At the r2SCAN+rVV10 level, CuS(0001) (P6$_3$/mmc) covered by NbSi$_2$(0001) (P6$_2$22) shows a work of separation of 2.01 J/m² and a shortest distance across of 2.29 Å.
At the r2SCAN+rVV10 level, a CuAu(101)/TaN(10−10) (tungsten carbide type) stack shows a work of separation of 1.69 J/m², a work of adhesion (at most twice the metal's surface energy) of 1.69 J/m², a contact angle of 78.6 degrees and a spacing of 2.05 Å.
At the r2SCAN+rVV10 level, GdNbO$_4$(22-1) (C2/c) covered by Ca$_4$P$_2$O(110) (I4/mmm), lattice match 2 shows a work of separation of 0.730 J/m², a shortest distance across of 2.28 Å and an interface dipole of -1.09 eV.
According to r2SCAN, Ti$_3$O$_4$ (I4/mmm, No. 139) (remark: the crystal is unstable) has an energy given off on taking up solid Cu of 0.07 eV per Cu atom.
At the r2SCAN+rVV10 with HSE06 band edges level, AgGaSe$_2$(110) (I-42d) on top of CuAlO$_2$(10-10) (P6$_3$/mmc) shows a valence offset (film less substrate) of 0.496 eV and a conduction offset (film less substrate) of -1.62 eV.
According to r2SCAN+rVV10, Ti$_2$GaN(0001) (P6$_3$/mmc) covered by FeSn$_2$(110) (I4/mcm) has a work of separation of 3.47 J/m², a shortest distance across of 2.65 Å and a contact potential of -0.291 eV.
According to r2SCAN+rVV10 with HSE06 band edges, OsP$_2$(101) (Pnnm) on top of Si(100) (Fd-3m) has a valence offset (film less substrate) of -0.442 eV and a conduction offset (film less substrate) of -0.181 eV.
At the r2SCAN level, Pr3Rh2Tl3 (P-62m) shows a bulk modulus of 73 GPa.
At the r2SCAN+rVV10 level, Si(111) (Fd-3m) covered by Lu$_2$Si$_2$O$_7$(010) (C2/m), lattice match 2 shows a shortest distance across of 1.72 Å.
At the HSE06 with spin–orbit coupling level, an Al$_x$Ga$_{1-x}$N (x = 0.125)/GaN heterostructure on GaN(0001) shows an electron barrier from the first layer into the second of -0.128 eV, a theoretical first layer's gap of 3.47 eV and a theoretical second layer's gap of 3.22 eV.
According to r2SCAN, for its lowest face, Hf$_5$Ge$_3$ (P6$_3$/mcm, No. 193) has a surface energy of 1.88 J/m² and a work function of 3.96 eV.
According to r2SCAN+rVV10 with HSE06 band edges, the Au(111) (Fm-3m)/Ba$_2$ZnBi$_2$(010) (Ibam) interface (remark: this method failed a lab check: a barrier's change between two metals on one substrate) has an electron barrier of 0.222 eV and a hole barrier of -0.191 eV.
At the r2SCAN+rVV10 with HSE06 band edges level, Sr$_2$ZnN$_2$(110) (I4/mmm) on top of TlI(010) (Cmcm) shows a valence offset (film less substrate) of 0.533 eV and a conduction offset (film less substrate) of -0.0957 eV.
At the r2SCAN+rVV10 level, NaCl(100) (Fm-3m) covered by TiSe$_2$(0001) (P-3m1) (remark: this method failed a lab check: work of separation) shows a work of separation of 0.221 J/m².
At the r2SCAN+rVV10 level, SnSe$_2$(0001) (P-3m1) covered by Pt(111) (Fm-3m) (remark: this method failed a lab check: work of separation) shows a work of separation of 1.62 J/m².
At the r2SCAN+rVV10 level, AlGaN$_2$(100) (Pmc2$_1$) [wurtzite (11-20)] covered by LiBr(110) (Fm-3m) shows a work of separation of 0.874 J/m², a shortest distance across of 1.91 Å and an interface dipole of -0.530 eV.